According to DD-r²SCANH, Ba2ScAgO4 [P4/mmm] has a calculated band gap of 3.8 eV. At the DD-r²SCANH level, spinel Mg₂GeO₄ ((001) biaxial strain, ε = +1%) shows a calculated band gap of 6.9 eV. Measurements on Mg2GeO4 (spinel, Fd-3m) find an optical gap of 5.1 eV (film, spectroscopic ellipsometry).